Computed values

## Si substituting for C close to the interface between SiO2 and 4H-SiC(11-20), 2.0 Å into the 4H-SiC from interface 2, at a site bonded to 4 Si
DFT-HSE06 results
remark: one site in one model; a metastable level; this method missed its lab check
trap energy E_T − E_V for the +1/0 transition, with E_V of 4H-SiC: 0.58 eV
(+1/0) level below E_C of 4H-SiC: 2.56 eV
thermodynamic charge-state transition energy (+1/0) measured from the valence band top of amorphous SiO2: 2.69 eV
energy from the +1/0 transition level up to the amorphous SiO2 CBM: 4.78 eV